DFT results

rock-salt CaTe (space group Fm-3m), at 1.5 GPa; rev-vdW-DF2; hole mass (harmonic mean over directions) 0.307 m_e
HfSiC2 (space group R3m), -1.2% biaxial strain in the (0001) plane; DFT (PBE) (remark: doubtful); hole mass (harmonic mean over directions) 1.200 m_e
cuprite Cu₂O, (001) biaxial strain, ε = -1.5%; rev-vdW-DF2; hole mass (harmonic mean over directions) 0.413 m_e; energy relative to the unstrained cell 0.893 meV/atom; mean in-plane stress, positive in tension -0.698 GPa; vs experiment: unstrained Cu2O (Pn-3m): hole mass 0.7 m_e
ScInN2 (space group P4/nmm); vdW-DF (remark: doubtful); hole mass (harmonic mean over directions) 0.526 m_e
B4PAsSb2 (space group I-42m); DFT (PBEsol); hole mass (harmonic mean over directions) 0.236 m_e; shear modulus (Hill average) 106.6 GPa; Young's modulus (Hill average) 249.5 GPa; elastic constant C11 234.1 GPa; elastic constant C12 70.70 GPa
sellaite (F₂Mg), -2% [001] uniaxial strain; PBEsol+D3; hole mass (harmonic mean over directions) 2.916 m_e; energy relative to the unstrained cell 1.986 meV/atom; uniaxial stress, positive in tension -3.088 GPa
2H-CSi, shear strain of +1.5% between the [0001] and [112̄0] directions; GFN1-xTB (tight binding); hole mass (harmonic mean over directions) 1.052 m_e; energy relative to the unstrained cell 0.853 meV/atom; shear stress 1.611 GPa; vs experiment: unstrained CSi (6H, P63mc): hole mass 1 m_e
delafossite AgInO₂ (space group R3̄m), (0001) biaxial strain, ε = +1%; DFT (PBEsol) (remark: doubtful: the gap is so narrow that the bands may be inverted); hole mass (harmonic mean over directions) 1.250 m_e
AlB₂N₂P (space group I4̄m2), (001) biaxial strain, ε = -1.2%; r2SCAN meta-GGA; hole mass (harmonic mean over directions) 0.364 m_e
ordered Mg₀.₅Hg₀.₅S (space group P4̄m2), (001) biaxial strain, ε = +1%; PBE+D3; hole mass (harmonic mean over directions) 0.380 m_e; energy relative to the unstrained cell 0.539 meV/atom; mean in-plane stress, positive in tension 0.347 GPa
ordered Ga₀.₅Al₀.₅P (space group P3m1); r2SCAN meta-GGA; hole mass (harmonic mean over directions) 0.343 m_e
ordered Mg₀.₇₅Zn₀.₂₅O (space group Pm3̄m), (001) biaxial strain, ε = -3%; LDA (VWN) (remark: doubtful); hole mass (harmonic mean over directions) 0.835 m_e
fluorite CaF₂; DFT (PBEsol); hole mass (harmonic mean over directions) 1.901 m_e
rock-salt CaO (space group Fm-3m); r2SCAN meta-GGA; hole mass (harmonic mean over directions) 0.876 m_e
rutile O₂Sn (space group P4₂/mnm), external pressure of 12 GPa; DFT (PBE); hole mass (harmonic mean over directions) 1.357 m_e
vacancy-ordered double perovskite Cl₆Cs₂Sn, external pressure of 3 GPa; DFT (PBEsol) (remark: doubtful); hole mass (harmonic mean over directions) 1.174 m_e